First-principles data

## As1 Ge23 Si8 in P3m1
PBE results
remark: doubtful
largest local spin magnetic moment μ_spin: 0.006 μB